RPBE gives O at the asymmetric 61.9° grain boundary (1 -5 5)/(-7 -1 1) (Σ17) in bcc Mo (lowest arrangement found, 5.64 solute atoms per nm²) (remark: not checked against measurements; a lower structure may exist) a segregation energy from its most stable site in bulk Mo (negative if bound) (mean per solute atom) of -2.62 eV.